DFT results

PBEsol ΔSCF on HSE06 geometries predicts that an N atom (bonded to 3 Si at 1.68 to 1.77 Å; bonded to the added Si; 6.5 Å into the amorphous Si3N4 from the other interface) at interstitial Si (charge 0; 6.6 Å into the amorphous Si3N4 from the interface) in a stack of SiO2 on Si3N4 (remark: atoms' shifts narrowly missed their lab check; one small model of the interface; includes a wider rearrangement of the stack; a bond of the stack has broken) has a final-state (screening) part of the N 1s shift (relative to the mean line inside the amorphous Si3N4 without the defect) of 0.05 eV.